formula, space group, case, functional, volume per atom [Å3/atom]
CoRu5Ta2, P4/mmm, "(100) biaxial strain, ε = -1.5%", PBEsol, 14
In3PtPd2Zr3, P-62m, -, r2SCAN+rVV10, 19
Pt8Zr, I4/mmm, -, EAM (force field), 16
YSc2InN4, Cm, -, PBEsol, 12
ordered Ti5Zn4In0.5Ga0.5, I4/mmm, -, SG4, 15
ordered CdS0.25Se0.5Te0.25, P-4m2, -1% [001] uniaxial strain, Stillinger-Weber (force field), 28
CoRh2, C2/m, +0.75% [010] uniaxial strain, MACE-MPA-0 (machine-learned potential), 13
K2NaSmCl6, Fm-3m, -, SCAN+rVV10, 29